At the r2SCAN level, Cd substituting for In (Cd_{In}) (next to 12 Cu, 1 In and 3 Mg) in MgCu₈In₃ (Cm, #8) (1-in-9 replacement) shows a cell parameter a of 8.588 Å, a lattice constant b of 4.952 Å, a lattice parameter c of 8.615 Å, a mean dopant–neighbour distance over the 16 closest atoms of 2.929 Å and a ΔV_atom/V_atom of -0.072 %.
According to r2SCAN, LaMn₁₂ (I4/mmm, #139) (remark: doubtful) has a cell parameter a of 8.613 Å and a lattice parameter c of 4.966 Å.